Formula	System	Functional	Permanent dipole moment [D]
gaseous MgPh2	name: diphenylmagnesium	ωB97M-V without VV10//ωB97X-D3(BJ)	0.00
gaseous Ti(SiH3)(NMe2)3	name: tris(dimethylamido)(silyl)titanium	ωB97M-V without VV10//ωB97X-D3(BJ)	3.64